According to r²SCAN, lanthanum on the plutonium site (La_Pu) in fluorite-type plutonium(II) hydride (1 in every 8 substituted) (remark: not the ground state) has a ΔE_sub of -0.68 eV.
According to HSE, sulfur on the oxygen site (S_O) (6-fold site) in NbSr6O8 in I4/mmm, tetragonal (1 in every 16 substituted) has a ΔE_sub of 2.82 eV.